Compound  Space group  Case  Method  Remark  Oxygen-17 quadrupole coupling constant (QCC) [MHz]  Voronoi atomic spin population ρ [electrons]
sapphire (Al2O3)  -  Os_Al, charge +2, spin 3/2, about C3 symmetry, nucleus: O with 4 Al at 1.79 to 1.98 Å, 3.81 Å from the atom with the most spin, mean of 3 alike  r²SCAN on HSE06 geometries  -  2.15  0.006
monoclinic HfO2  P21/c, no. 14  Sc_Hf–S_O, charge 0, spin 1/2, on the O site with 3 Hf at a mean 2.08 Å, about C1 symmetry, nucleus: O with 3 Hf at 2.07 to 2.13 Å, 2.62 Å from the atom with the most spin  r²SCAN on HSE06 geometries  this charge is never the stable one  -1.22  0.026